Calculated properties

Compound  Symmetry  Theory  Energy of formation [eV per atom]
cobalt hydroxyarsenate (Co2(AsO4)(OH))  Pnnm  r2SCAN+U  -1.39